[r²SCAN+rVV10//rev-vdW-DF2] reaction Rh(EtCp)(cod)* → Rh(cyclo[CCH2CH2CHCHCH2CH2CH])(EtCp)* + H* on Rh(211) precovered with 7.9 NH per nm², 1.78 nm² cell, cod: 1,5-cyclooctadiene (remark: the same calculation in rev-vdW-DF2 missed its lab check on clean surfaces' barriers; the slab's lower magnetic state isn't used; it binds differently on the clean surface): energy of the transition state less that on the clean surface, both relative to the gas = 2.77 eV
[r²SCAN+rVV10] GeO2 in the amorphous state, one triplet O2 molecule, energetically preferred site in one glass model, centered 2.96 Å from the nearest atom of the unperturbed network, closest approach O–O at 2.95 Å, guest at rest (remark: a learned potential made the glass; the search can miss sites where the gas takes an electron or reacts): harmonic wavenumber of the guest with the glass held still (highest mode) = 1630 cm-1, harmonic wavenumber of the guest with the glass held still (2nd highest mode) = 100 cm-1, harmonic wavenumber of the guest with the glass held still (3rd highest mode) = 90 cm-1, harmonic wavenumber of the guest with the glass held still (4th highest mode) = 80 cm-1, harmonic wavenumber of the guest with the glass held still (5th highest mode) = 60 cm-1, harmonic wavenumber of the guest with the glass held still (6th highest mode) = 40 cm-1
[harmonic transition-state theory on RPBE//rev-vdW-DF2] CH3NH2* → CH3NH* + H* on the Mo/Si-terminated (110) surface of tetragonal MoSi2: log10 of the forward rate constant in s⁻¹ (200 °C) = -0.9, log10 of the forward rate constant in s⁻¹ (300 °C) = 1.5, log10 of the forward rate constant in s⁻¹ (400 °C) = 3.2, log10 of the backward rate constant in s⁻¹ (300 °C, per site at unit coverages) = 3.1, log10 of the reaction probability per collision from the gas (300 °C) = -9.7
[r²SCAN+rVV10] clean GaP(110), etch step *PH2 + *PH → *P + PH3(g) (PH3 forming from PH2 and a neighbouring PH; once the site has reacted with 3 HCl), simulation cell of 1.25 nm² (remark: not checked against measurements; the initial surface may have a lower form; the product's form varies between like surfaces): reaction energy (to the separated products) = 2.28 eV, reaction energy (to the adsorbed products, before desorption) = 1.25 eV
[PBEsol on HSE06 geometries] cubic Y2O3 (Ia-3), Zr on Y's site, charge 0, spin 1/2, on the Y site with 6 O at a mean 2.28 Å, about C3 symmetry, nucleus: Zr with 6 O at 2.17 to 2.25 Å, part of the defect and with the most spin (remark: hardly checked against measurements for such a metal; much of the isotropic part may be the PAW potential's error; the isotropic part is numerically unsure by about 3 MHz; the orbital term is left out, and may be large; the isotropic part lacks core polarization): isotropic ⁹¹Zr hyperfine coupling a = -72.8 MHz
[binary-encounter-Bethe (BEB) theory on G0W0 levels//ωB97X-D3(BJ)] gaseous BClI, name: chloroiodoboron (remark: not checked against measurements): total electron-impact ionization cross section at 70 eV = 10.6 Å², total electron-impact ionization cross section at 100 eV = 9.83 Å², total electron-impact ionization cross section at 200 eV = 7.28 Å², total electron-impact ionization cross section at 500 eV = 4.05 Å², total electron-impact ionization cross section at 1000 eV = 2.40 Å²
[r²SCAN on r²SCAN+rVV10 geometries] a free-standing (001) film of 6 cation layers cut from antipolar orthorhombic (Pbca) Hf0.5Zr0.5O2, indexed on a 10.0 × 5.2 × 5.1 Å cell, Hf and Zr in alternate planes, bare, doped with 1 Ti for Hf per 53 Å² cell, dopants in the second cation layer (remark: the same calculation in r2SCAN+rVV10 missed its lab check; includes a lasting rearrangement of the host): segregation energy from the film's middle (negative if favorable) = -0.213 eV per Ti
[rev-vdW-DF2//r²SCAN+rVV10] hydrogen-passivated Si0.5Ge0.5(100)-2×1 surface with a single H bonded to every dimer atom, etch step (*Ge)SiH3 + *Ge-H → *Ge + *Ge + SiH4(g) (SiH4 leaving, with a neighbour's H; once the site has reacted with 2 H2), Si site, reactant r(Si-H) = 1.48, 1.48, 1.49 Å and r(Si-Ge) = 2.39 Å, rupture of the 2.39 Å bond, A_cell = 1.22 nm² (remark: r2SCAN+rVV10 missed its lab check on desorption; may include the relief of strain in an etched pit; one random arrangement of the alloy): reaction energy (to the separated products) = 0.77 eV, desorption energy of the gaseous product = 0.28 eV
[r2SCAN] O at an interstitial site in amorphous InGaZnO4 formed by cooling at 3 K/ps, at a site where it rests at charge 0 as a peroxide ion, with O bonded to Ga at 2.01 Å, In at 2.19 Å, In at 2.30 Å, and O bonded to Zn at 1.96 Å, In at 2.42 Å (remark: a learned potential made the glass; not checked against measurements, and a related check on crystals missed; the RPA puts such levels lower in energy; one site in one model): transition level below conduction band (0/-2) = 0.79 eV
[rev-vdW-DF2] solid Pd(C8H12NO4)2 (C8H12NO4 has SMILES CCC(=N)C(C(=O)OC)=C([O-])OC), molecular crystal, space group P21/c, 4 formula units per primitive cell: mean Pd-O bond length = 2.009 Å, mean Pd-N bond length = 1.962 Å, shortest intermolecular O-H contact = 1.92 Å, shortest intermolecular C-H contact = 2.64 Å, shortest intermolecular N-H contact = 2.55 Å, shortest intermolecular Pd-C contact = 3.69 Å
[HSE06] interstitial-type O defect near the interface of an orthorhombic Hf0.5Zr0.5O2(100) layer on non-crystalline SiO2, 1.3 Å inward from interface 1 in amorphous SiO2, bonded to 1 O + 1 Si at q = 0 and to 1 Hf + 1 Si at q = -2 (remark: one site in one model; a metastable level; this method missed its lab check; includes rebonding): vertical level above valence band of orthorhombic Hf0.5Zr0.5O2 (charge -1 to -2) = 3.93 eV, relaxation energy after the vertical transition (charge -1 to -2) = 2.38 eV, mass-weighted displacement ΔQ between the charge states (-1/-2) = 6.5 amu^½ Å
[r²SCAN on HSE06 geometries] zinc-blende BN, complex of a sulfur atom occupying a nitrogen lattice site and an oxygen atom occupying a nitrogen lattice site, charge +1, spin 1/2, about Cs symmetry, nucleus: B with 4 N at 1.55 to 1.58 Å, 2.3 Å from the atom with the most spin, mean of 2 alike (remark: this charge is never the stable one; in a test radical the isotropic part was over 25% off the all-electron value): isotropic ¹¹B hyperfine coupling a = 14.2 MHz, axial ¹¹B hyperfine coupling b (A∥ = a + 2b) = -0.90 MHz
[PBEsol] diffusion of the interstitial C in bulk B20 CoSi (remark: the same calculation in r2SCAN missed its lab check): migration barrier = 0.47 eV
[ωB97M-V/SMD//B3LYP-D4] intermediate in the aqueous cleavage of the Ge-Si bond of GeH(SiH3)2-SiH3 (a cluster model of SiGe) by OH⁻ with N(CH3)4⁺, 3 further explicit waters, etchant at 1 mol/L, its parts already together, direct path with no adduct; at this point: with the bond broken and a new group on the center: intrinsic atomic orbital charge on the central Ge = 0.45 e, intrinsic atomic orbital charge on the leaving Si = -0.27 e, Ge-O Wiberg bond order (new bond) = 0.72
[HISS] near-interface S vacancy complexed with 2 H atoms at a-Al2O3/monolayer MoS2, 1.5 Å inside the MoS2 monolayer, measured from interface 1 (remark: one site in one model; one charge is only metastable; the same calculation in HSE06 missed its lab check): transition level above valence band of monolayer MoS2 (0/-1) = 2.34 eV
[BEEF-vdW on rev-vdW-DF2 geometries] clean AlN(10-10), ordered monolayer of the amine C10H6F17N (R-NH2 → RNH2*, R = 1H,1H,2H,2H-perfluorodecyl), surface density 2.59 molecules per nm², 2 in each cell (remark: not checked against measurements; protons moved, so the layer isn't quite the equation's product): reaction energy per molecule (from the uncoated surface and the gas, negative if favourable) = -3.18 eV
[r2SCAN] hexagonal WC (P-6m2), suspended (10-10)-oriented film, 3.03 nm in thickness,, asymmetric slab of 24 atomic layers, C-terminated top surface (remark: magnetic here, unlike the bulk, perhaps spuriously; functionals differ widely on its moments; another spin state competes): density of states at the Fermi level = 0.200 states/(eV atom)
[r²SCAN+rVV10] CH4 adsorbed on low-cristobalite SiO2(101) with a surface Cl density of 4.9 nm⁻², undissociated, 0.61 molecules/nm²: net Bader charge on the adsorbate = 0.00 e, vacuum level shift on adsorption = -0.03 eV
[rev-vdW-DF2] dissociation of adsorbed CH3OH into adsorbed CH3O and H on F-precovered Ru(0001) (11.8 F atoms per nm²), in-plane cell area 1.02 nm² (remark: the barrier may be too high, as the path starts above the reactants' lowest state): O-H distance in the transition state (breaking bond) = 1.45 Å, magnitude of the transition state's imaginary frequency (rigid slab) = 1202 cm-1, net Bader charge on the adsorbate in the transition state = -0.11 e, zero-point correction to the forward barrier = -0.22 eV
[r²SCAN molecular dynamics] freely suspended single-layer graphene, one impact of a neutral 15 eV Ar atom, impinging along the normal, 0.1 Å off the middle of the widest gap between top atoms, lateral distances 1.32 Å and 1.36 Å to two C atoms at the top, 0 K slab (remark: not checked against measurements; one trajectory, not a mean): kinetic energy of the reflected Ar = 1.44 eV, share of its energy that the reflected Ar keeps = 9.6 %, exit angle of the reflected Ar (from the normal) = 1 degrees, scattering angle of the reflected Ar (from its incident direction) = 179 degrees
[LAK on r²SCAN geometries] amorphous In-Ga oxide (In:Ga = 1:2), O atom (bonded to 1 In and 2 Ga; 2.62 Å from the defect) at an O vacancy holding one H (charge +1; as H on metal; the missing O was bonded to 1 In and 2 Ga; nearest metals Ga at 1.7 Å, In at 2.0 Å, Ga at 2.6 Å, Ga at 3.3 Å and In at 3.4 Å) (remark: such values missed their lab check; a learned potential made the glass): quadrupole coupling C_Q of ¹⁷O = 4.16 MHz
[r2SCAN] amorphous Ga-Zn mixed oxide with a molar Ga-to-Zn ratio of 2:1, O atom (bonded to 2 Ga and 1 Zn; 3.84 Å from the defect) at an O vacancy with one H 4.1 Å away (charge -1; as H on metal; the missing O was bonded to 2 Ga and 1 Zn; the metals nearest to the vacant site are Zn at 1.3 Å, Ga at 1.4 Å, Ga at 2.5 Å, Ga at 3.3 Å and Ga at 3.7 Å) (remark: such values missed their lab check; a learned potential made the glass; metals trap two of the electrons; includes a lasting rearrangement of the glass): quadrupole coupling C_Q of ¹⁷O = 5.26 MHz, field-gradient asymmetry η = 0.19
[rev-vdW-DF2] SiH3Cl adsorbed on Si-terminated CoSi2(111) precovered with 2.7 Me-amd per nm², 1.49 nm² cell, Me-amd: N,N'-dimethylacetamidinate (remark: this method missed its lab check on clean surfaces; the layer has a lower arrangement that the search missed): adsorption energy (negative if bound) = -0.56 eV
[HISS] V_GaH_2 complex near the Al2O3/GaN(0001) interface, distance from interface 1 3.4 Å, within GaN, (0001) Ga-face in contact with Al2O3 (remark: one site in one model; the defect moves or rebonds away from this site; includes a wider rearrangement of the stack; not checked against measurements): binding energy (positive if bound) relative to 2 free H atoms (charge +4 before and after) = 8.14 eV, binding energy (positive if bound) relative to 2 free H atoms (charge +3 before and after) = 8.30 eV, binding energy (positive if bound) relative to 2 free H atoms (charge +2 before and after) = 8.51 eV, binding energy (positive if bound) relative to 2 free H atoms (charge +1 before and after) = 9.82 eV, binding energy (positive if bound) relative to 2 free H atoms (Fermi level at mid-gap of GaN) = 9.57 eV